DFT results

formula  symmetry  case  method  remark  result
ferroelectric orthorhombic hafnium(IV) oxide  -  Sr dopant on a Hf site (Sr<sub>Hf</sub>), total magnetic moment 1 μB for q = -1 and 0 μB for q = -2  HISS + one-dimensional multiphonon theory with HSE06 coupling  one charge is never the lowest (negative U); from an extrapolated curve; near or past the s-wave limit, so it only shows fast capture; such values missed their lab check badly, and real capture can be far faster  direct multiphonon hole capture cross-section at 300 K, charge state -2 1.7e-13 cm²
wurtzite gallium mononitride  P6<sub>3</sub>mc, no. 186  As-F pair (As<sub>N</sub>–F<sub>N</sub>), total magnetization (μB): 0 for q = +2, 1 for q = +1, metastable minimum for q = +2  HSE06 + one-dimensional multiphonon theory  one charge is never the lowest (negative U); such values missed their lab check badly, and real capture can be far faster  direct multiphonon hole capture cross-section at 300 K, charge state +1 8e-21 cm²; direct multiphonon hole capture cross-section at 150 K, charge state +1 1.9e-22 cm²; direct multiphonon hole capture cross-section at 450 K, charge state +1 8.4e-20 cm²; C<sub>p</sub> (300 K, direct multiphonon capture, defect charge q = +1 before capture) 8e-14 cm³/s; local Arrhenius activation energy of the cross-section for capturing a hole at charge +1, near 300 K 0.15 eV
β-trisilicon tetranitride  -  Hf-Mg pair (Hf<sub>Si</sub>–Mg<sub>Si</sub>), total magnetic moment 1 μB for q = -1 and 0 μB for q = -2  r2SCAN + one-dimensional multiphonon theory with HSE06 coupling  from an extrapolated curve; other routes probably dominate; near or past the s-wave limit, so it only shows fast capture; such values missed their lab check badly, and real capture can be far faster  direct multiphonon hole capture cross-section at 300 K, charge state -2 5.1e-14 cm²
β-Ga2O3  C2/m  Os on Ga's site, on the Ga site with 6 O neighbours at a mean 2.00 Å, net spin 3 μB at charge +2 and 2 μB at charge +1  HISS + one-dimensional multiphonon theory with HSE06 coupling  from an extrapolated curve; other routes probably dominate; depends on where the coupling is taken; such values missed their lab check badly, and real capture can be far faster  direct non-radiative multiphonon capture cross-section for electrons at 300 K, defect initially in charge state +2 5.2e-23 cm²
B4 zinc monoxide  -  Os dopant on a Zn site (Os<sub>Zn</sub>), total magnetic moment 1 μB for q = +3 and 0 μB for q = +2  HSE06 + one-dimensional multiphonon theory  from an extrapolated curve; other routes probably dominate; the repulsion is overstated; such values missed their lab check badly, and real capture can be far faster  direct multiphonon hole capture cross-section at 300 K, charge state +2 2.4e-22 cm²; direct multiphonon hole capture cross-section at 150 K, charge state +2 6.6e-24 cm²; direct multiphonon hole capture cross-section at 450 K, charge state +2 1.2e-21 cm²; C<sub>p</sub> (300 K, direct multiphonon capture, defect charge q = +2 before capture) 2.1e-15 cm³/s; local Arrhenius activation energy of the cross-section for capturing a hole at charge +2, near 300 K 0.11 eV
monoclinic ZrO2  P21/c  La on Zr's site, net spin 2 μB at charge +1 and 1 μB at charge 0  HSE06 + one-dimensional multiphonon theory  the same atoms are lower as another defect; the host also self-traps holes; from an extrapolated curve; such values missed their lab check badly, and real capture can be far faster  direct multiphonon hole capture cross-section at 300 K, charge state 0 1e-15 cm²; direct multiphonon hole capture cross-section at 150 K, charge state 0 2.4e-16 cm²; direct multiphonon hole capture cross-section at 450 K, charge state 0 2.3e-15 cm²; C<sub>p</sub> (300 K, direct multiphonon capture, defect charge q = 0 before capture) 6.5e-09 cm³/s; local Arrhenius activation energy of the cross-section for capturing a hole at charge 0, near 300 K 0.06 eV
indium gallium zinc oxide (InGaZnO<sub>4</sub>)  P2/m, no. 10  Mg-F pair (Mg<sub>Zn</sub>–F<sub>i</sub>), ordered-cation model, N↑ − N↓ equivalent to 2 μB at q = +1 and 1 μB at q = 0, q = 0 not in its lowest-energy configuration but a metastable one  HISS + one-dimensional multiphonon theory with HSE06 coupling  the same atoms are lower as another defect; the spin is unsure; from an extrapolated curve; other routes probably dominate; such values missed their lab check badly, and real capture can be far faster  direct non-radiative multiphonon capture cross-section for electrons at 300 K, defect initially in charge state +1 4.7e-22 cm²; direct multiphonon hole capture cross-section at 300 K, charge state 0 9.9e-17 cm²
rutile titanium(IV) oxide  -  Hg dopant on a Ti site (Hg<sub>Ti</sub>), total magnetic moment 0 μB for q = +2 and 1 μB for q = +1  r2SCAN + one-dimensional multiphonon theory with HSE06 coupling  one charge is never the lowest (negative U); depends on the cell's size; other routes probably dominate; such values missed their lab check badly, and real capture can be far faster  direct non-radiative multiphonon capture cross-section for electrons at 300 K, defect initially in charge state +2 1.2e-17 cm²
4H-carborundum  -  N-O pair (N<sub>C</sub>–O<sub>C</sub>), one C(h) and one C(k) site, total magnetic moment 1 μB in charge state 0 and 0 μB in charge state -1, metastable configuration for charge -1  HSE06 + one-dimensional multiphonon theory  one charge is never the lowest (negative U); such values missed their lab check badly, and real capture can be far faster  direct non-radiative multiphonon capture cross-section for electrons at 300 K, defect initially in charge state 0 6.5e-16 cm²; direct non-radiative multiphonon capture cross-section for electrons at 150 K, defect initially in charge state 0 7.3e-17 cm²; direct non-radiative multiphonon capture cross-section for electrons at 450 K, defect initially in charge state 0 1.5e-15 cm²; electron trapping coefficient at 300 K via direct multiphonon emission, trap charge state 0 prior to capture 1.3e-08 cm³/s; thermal activation energy of σ<sub>n</sub> near 300 K, electron capture at q = 0 0.07 eV
c-elemental silicon  -  C-C pair (C<sub>Si</sub>–C<sub>Si</sub>), total magnetic moment 0 μB for q = 0 and 1 μB for q = -1  r2SCAN + one-dimensional multiphonon theory with HSE06 coupling  the spin is unsure; may be a broken-symmetry spin state; the pair isn't bound at some charges; such values missed their lab check badly, and real capture can be far faster  direct non-radiative multiphonon capture cross-section for electrons at 300 K, defect initially in charge state 0 5.5e-20 cm²
zinc-blende gallium monoarsenide  F-43m, no. 216  Rh dopant on a Ga site (Rh<sub>Ga</sub>), total magnetic moment 2 μB for q = 0 and 3 μB for q = -1  r2SCAN + one-dimensional multiphonon theory with HSE06 coupling  the spin is unsure; the carrier changes its orbital on the way; other routes probably dominate; such values missed their lab check badly, and real capture can be far faster  direct non-radiative multiphonon capture cross-section for electrons at 300 K, defect initially in charge state 0 4.9e-18 cm²
rock-salt magnesium monoxide  -  Co dopant on a Mg site (Co<sub>Mg</sub>), total magnetization (μB): 0 for q = +1, 1 for q = 0, metastable minimum for q = 0  HISS + one-dimensional multiphonon theory with HSE06 coupling  the spin is unsure; a lower electronic state was found; a real capture probably passes through an excited state; other routes probably dominate; depends on where the coupling is taken; such values missed their lab check badly, and real capture can be far faster  direct multiphonon hole capture cross-section at 300 K, charge state 0 1.3e-21 cm²
cubic Y2O3  Ia-3  Sn on Y's site, on the Y site with 6 O neighbours at a mean 2.28 Å, net spin 0 μB at charge +1 and 1 μB at charge 0  HISS + one-dimensional multiphonon theory with HSE06 coupling  one charge is never the lowest (negative U); from an extrapolated curve; near or past the s-wave limit, so it only shows fast capture; such values missed their lab check badly, and real capture can be far faster  direct non-radiative multiphonon capture cross-section for electrons at 300 K, defect initially in charge state +1 4.2e-12 cm²
diamond (carbon)  -  B interstitial (B<sub>i</sub>), total magnetization (μB): 0 for q = +1, 1 for q = 0, metastable minimum for q = +1  HSE06 + one-dimensional multiphonon theory  other routes probably dominate; such values missed their lab check badly, and real capture can be far faster  direct multiphonon hole capture cross-section at 300 K, charge state 0 9.8e-21 cm²; direct multiphonon hole capture cross-section at 150 K, charge state 0 7.7e-21 cm²; direct multiphonon hole capture cross-section at 450 K, charge state 0 2.1e-20 cm²; C<sub>p</sub> (300 K, direct multiphonon capture, defect charge q = 0 before capture) 1.5e-13 cm³/s; local Arrhenius activation energy of the cross-section for capturing a hole at charge 0, near 300 K 0.03 eV
rutile tin(IV) oxide  -  Mn dopant on a Sn site (Mn<sub>Sn</sub>), total magnetic moment 3 μB for q = 0 and 4 μB for q = -1  HISS + one-dimensional multiphonon theory with HSE06 coupling  the carrier changes its orbital on the way; from an extrapolated curve; such values missed their lab check badly, and real capture can be far faster  direct non-radiative multiphonon capture cross-section for electrons at 300 K, defect initially in charge state 0 2.9e-15 cm²
HfZrO4  Pc  Al on Zr's site next to interstitial H, net spin 1 μB at charge -1 and 0 μB at charge -2, in a metastable form at charge -1  r2SCAN + one-dimensional multiphonon theory with HSE06 coupling  one charge is never the lowest (negative U); the host also self-traps holes; from an extrapolated curve; near or past the s-wave limit, so it only shows fast capture; depends on where the coupling is taken; such values missed their lab check badly, and real capture can be far faster  direct multiphonon hole capture cross-section at 300 K, charge state -2 1.4e-12 cm²
α-quartz SiO2  P3221  vacancy of O next to interstitial H, net spin 0 μB at charge +1 and 1 μB at charge 0  r2SCAN + one-dimensional multiphonon theory with HSE06 coupling  one charge is never the lowest (negative U); one vibration describes it poorly; such values missed their lab check badly, and real capture can be far faster  direct multiphonon hole capture cross-section at 300 K, charge state 0 1.4e-20 cm²